Computed values

- LaNi2Ge2 in I4/mmm, neutral La vacancy, 25-atom cell: PBEsol (remark: doubtful: the average over energy may be far from the value at the Fermi level itself, and can even change the other way) electronic density of states near the Fermi level (within about 0.4 eV) 0.757 states/eV per atom